{"compound": "Fe5LaP3", "space_group": "Cmcm", "method": "DFT (r2SCAN)", "maximum on-site magnetic moment [μ_B]": 2.58, "spontaneous magnetization [T]": 1.12, "unsigned degree of spin polarisation at E_F [%]": 17, "lowest energy among non-FM spin configurations, referenced to FM [meV per magnetic atom]": 7}
{"compound": "SrC3", "space_group": "Pnnm", "method": "r²SCAN+rVV10", "magnetic moment per atom [μB/atom]": 0.00}
{"compound": "Al3Au2Si5", "space_group": "P21/m", "method": "DFT (r2SCAN)", "volume [A^3/atom]": 19.1}
{"compound": "Al4Be15O21", "space_group": "P31m", "method": "hybrid DFT (HSE06)", "ΔH_f [eV per atom]": -2.89}
{"compound": "GeRu2O5", "space_group": "Pmn21", "method": "DFT (r2SCAN)", "ρ [g cm⁻³]": 7.17, "decomposition energy (negative if stable) [meV/atom]": 63, "energy of cohesion [eV per atom]": 5.12, "total DOS at the Fermi energy [per eV per atom]": 0.38}
{"compound": "V3Sb4", "space_group": "Fmmm", "method": "r²SCAN+rVV10", "ρ [g cm⁻³]": 6.73, "energy of cohesion [eV per atom]": 3.87, "total DOS at the Fermi energy [per eV per atom]": 0.485}
{"compound": "MoScN2", "space_group": "P3m1", "method": "DFT (r2SCAN)", "volume [A^3/atom]": 10.5}
{"compound": "CrNiC", "space_group": "R-3m", "method": "DFT (r2SCAN)", "volume [A^3/atom]": 9.8}